HSE06 predicts that trigonal Pb$_3$HfZrTiO$_9$ (space group #156) (remark: doubtful: it includes the strain energy of another functional's geometry) has an enthalpy of mixing ΔH$_{mix}$ from the P3m1 end members Pb$_3$Zr$_2$TiO$_9$ and Pb$_3$Hf$_2$TiO$_9$ of 0.616 meV atom⁻¹.